Computed values

NiSi (Pnma), Ga in solid solution, rich limits set by the pure elements or spontaneous vacancies, ignoring other compounds
functional: RPBE on r2SCAN geometries
remark: not checked against measurements
equilibrium Ea for interstitial diffusion from the ground-state site, Ni-rich: 4.58 eV
equilibrium Ea for interstitial diffusion from the ground-state site, Si-rich: 3.65 eV